Simulation summary

HoAlO3 (space group Pnma) | r²SCANh | static dielectric constant ε_0: 15.6
SmInS3 (space group Pmc2_1, orthorhombic) | r²SCAN+rVV10 | static dielectric constant ε_0: 15.6
inverse trirutile Cr2WO6 | r²SCAN+U+rVV10, with HSE06's ε∞ | static dielectric constant ε_0: 17.5
Sr3Ga2O6 (space group I4/mmm, tetragonal) | hybrid DFT (HSE06) | static dielectric constant ε_0: 16.2
MgZnO2 (space group Pmc2_1, orthorhombic) | hybrid DFT (HSE06) | static dielectric constant ε_0: 6.9
tetragonal dysprosium orthoniobate | DFT (r2SCAN) | static dielectric constant ε_0: 18.6 [experimental value: DyNbO4 (C2/c): static permittivity 17.8 (ceramic, microwave frequency (GHz))]
Dy2Pt2O7 (space group Fd-3m) | PBE0 | static dielectric constant ε_0: 13.6
scheelite-type lanthanum orthoarsenate | r²SCANh | static dielectric constant ε_0: 13.8